Calculated properties

YMgIr (space group Pnma) / Eliashberg theory (on r2SCAN's linear response, with PBEsol's spin-orbit correction) / Sommerfeld coefficient γ in r2SCAN, with any correction for spin-orbit coupling: 4.13 mJ/(mol K²) / superconducting temperature by anisotropic Eliashberg theory in r2SCAN, with any correction for spin-orbit coupling: 0.0 K / electron-phonon coupling λ in r2SCAN, with any correction for spin-orbit coupling: 0.27 / superconducting temperature by isotropic Eliashberg theory in r2SCAN, with any correction for spin-orbit coupling: 0.0 K / product of λ and the phonons' mean square energy: 72 meV² / logarithmic mean energy of the phonons that couple in r2SCAN, with any correction for spin-orbit coupling: 12.3 meV
LiSc4Al3 (space group R-3m) / r2SCAN with the coupling to phonons / Sommerfeld coefficient γ in r2SCAN, with any correction for spin-orbit coupling: 14.50 mJ/(mol K²)
tetragonal Ba₂Mg (space group I4/mmm, #139) / r2SCAN with the coupling to phonons / Sommerfeld coefficient γ in r2SCAN, with any correction for spin-orbit coupling: 10.98 mJ/(mol K²)
trigonal Rh₂Au (space group P3̄m1, #164) / Eliashberg theory (on r2SCAN's linear response, with PBEsol's spin-orbit correction) / Sommerfeld coefficient γ in r2SCAN, with any correction for spin-orbit coupling: 10.61 mJ/(mol K²) / superconducting temperature by anisotropic Eliashberg theory in r2SCAN, with any correction for spin-orbit coupling: 0.3 K / electron-phonon coupling λ: 0.38 / superconducting temperature by isotropic Eliashberg theory: 0.2 K / London penetration depth without defects in r2SCAN, with any correction for spin-orbit coupling: 36 nm / coherence length without defects in r2SCAN, with any correction for spin-orbit coupling: 2148 nm
orthorhombic Y₂ZnS (space group Cmcm, #63) / r2SCAN with the coupling to phonons / Sommerfeld coefficient γ in r2SCAN, with any correction for spin-orbit coupling: 8.30 mJ/(mol K²)
orthorhombic TiTa₆Mo₅ (space group Cmmm, #65) / Eliashberg theory (on r2SCAN's linear response, with PBEsol's spin-orbit correction) / Sommerfeld coefficient γ in r2SCAN, with any correction for spin-orbit coupling: 41.15 mJ/(mol K²) / superconducting temperature by anisotropic Eliashberg theory in r2SCAN, with any correction for spin-orbit coupling: 1.9 K / electron-phonon coupling λ: 0.55 / superconducting temperature by isotropic Eliashberg theory: 1.8 K / spread of the superconducting gap over the Fermi surface in r2SCAN, with any correction for spin-orbit coupling: 39 % / London penetration depth without defects in r2SCAN, with any correction for spin-orbit coupling: 48 nm
rhombohedral Ti₃Ni₂Zn₃ (space group R3̄m, #166), spin-orbit: if heavy / r2SCAN with the coupling to phonons / Sommerfeld coefficient γ in r2SCAN, with any correction for spin-orbit coupling: 11.17 mJ/(mol K²)
orthorhombic Er₅As₄Se (space group Immm, #71) / r2SCAN with the coupling to phonons / Sommerfeld coefficient γ in r2SCAN, with any correction for spin-orbit coupling: 4.66 mJ/(mol K²)
hexagonal Ta₂Cr₃Si (space group P6₃/mmc, #194) / Eliashberg theory (on r2SCAN's linear response, with PBEsol's spin-orbit correction) / Sommerfeld coefficient γ in r2SCAN, with any correction for spin-orbit coupling: 5.02 mJ/(mol K²) / superconducting temperature by anisotropic Eliashberg theory in r2SCAN, with any correction for spin-orbit coupling: 0.0 K / electron-phonon coupling λ: 0.18 / superconducting temperature by isotropic Eliashberg theory in r2SCAN, with any correction for spin-orbit coupling: 0.0 K / product of λ and the phonons' mean square energy in r2SCAN, with any correction for spin-orbit coupling: 164 meV² / logarithmic mean energy of the phonons that couple: 25.3 meV
orthorhombic Ni₄CuAl₃ (space group Cmmm, #65), spin-orbit: if heavy / r2SCAN with the coupling to phonons / Sommerfeld coefficient γ in r2SCAN, with any correction for spin-orbit coupling: 13.01 mJ/(mol K²)
monoclinic Ru₂GeP (space group P2₁/m, #11), spin-orbit: if heavy / r2SCAN with the coupling to phonons / Sommerfeld coefficient γ in r2SCAN, with any correction for spin-orbit coupling: 2.69 mJ/(mol K²)
rhombohedral Ba₂PtCu (space group R3m, #160) / Eliashberg theory (on r2SCAN's linear response, with PBEsol's spin-orbit correction) / Sommerfeld coefficient γ in r2SCAN, with any correction for spin-orbit coupling: 11.93 mJ/(mol K²) / superconducting temperature by anisotropic Eliashberg theory in r2SCAN, with any correction for spin-orbit coupling: 0.0 K / electron-phonon coupling λ: 0.33 / superconducting temperature by isotropic Eliashberg theory: 0.0 K / product of λ and the phonons' mean square energy in r2SCAN, with any correction for spin-orbit coupling: 33 meV² / logarithmic mean energy of the phonons that couple in r2SCAN, with any correction for spin-orbit coupling: 7.9 meV
orthorhombic La₂Rh₄Zn₃ (space group Cmce, #64) / r2SCAN with the coupling to phonons / Sommerfeld coefficient γ in r2SCAN, with any correction for spin-orbit coupling: 12.97 mJ/(mol K²)
tetragonal Sc₂GaSn₃ (space group I4₁/amd, #141) / Eliashberg theory (on r2SCAN's linear response, with PBEsol's spin-orbit correction) / Sommerfeld coefficient γ in r2SCAN, with any correction for spin-orbit coupling: 9.04 mJ/(mol K²) / superconducting temperature by anisotropic Eliashberg theory in r2SCAN, with any correction for spin-orbit coupling: 0.7 K / electron-phonon coupling λ: 0.46 / superconducting temperature by isotropic Eliashberg theory in r2SCAN, with any correction for spin-orbit coupling: 0.6 K / London penetration depth without defects in r2SCAN, with any correction for spin-orbit coupling: 53 nm / coherence length without defects in r2SCAN, with any correction for spin-orbit coupling: 967 nm
V4GaC3 (space group P63/mmc) / r2SCAN with the coupling to phonons / Sommerfeld coefficient γ in r2SCAN, with any correction for spin-orbit coupling: 8.76 mJ/(mol K²)
PrZn2P2 (space group P-3m1) / r2SCAN with the coupling to phonons / Sommerfeld coefficient γ in r2SCAN, with any correction for spin-orbit coupling: 6.05 mJ/(mol K²)